Calculated properties

formula & space group & theory & result \\
\hline
Cu5La2Pt5 & Pmmm & r²SCAN & nearest neighbours (Cu–Cu) 2.48 Å; nearest neighbours (Pt–Cu) 2.55 Å; nearest neighbours (La–Cu) 3.01 Å \\
BaSSe2Ti & P4/mmm & r2SCAN+rVV10 & mean Bader basin volume (Ba) 26.5 Å³; mean Bader basin volume (Ti) 9.2 Å³; mean Bader basin volume (Se) 29.8 Å³; mean Bader basin volume (S) 26.4 Å³ \\
Br6CdLi2Pb & R3 & r2SCAN+rVV10 & field gradient Vzz (Pb) 5.03 ×10²¹ V/m²; field gradient's asymmetry (Pb) 0.00; field gradient Vzz (Cd) 1.02 ×10²¹ V/m²; field gradient's asymmetry (Cd) 0.00 \\
CaPtGa3 & I4mm & r²SCAN & mean Bader basin volume (Ca) 14.1 Å³; mean Bader basin volume (Pt) 27.3 Å³; mean Bader basin volume (Ga) 18.4 Å³ \\
B2SbTi5 & I4/mcm & r²SCAN & electrons per atom (filled shells, Sb 5p) 3.8; band centre from the Fermi level (filled shells, Sb 5p) -3.82 eV \\
K2NiO6Pd2 & C2/m & r2SCAN+U & net moment 0.00 μB per atom \\
AgHg2InS4 & Cm & r2SCAN+rVV10 & shear modulus 13.0 GPa; Young's modulus 36.1 GPa; Poisson ratio 0.39; density 6.27 g/cm³; hydrostatic bulk modulus 55.4 GPa; universal anisotropy index 0.32 \\
ZnGeTeO6 & P-31c & r²SCAN & energy above hull 9 meV/atom; cohesive energy 4.17 eV/atom; density 6.19 g/cm³; formation energy with spin-orbit coupling -1.426 eV/atom \\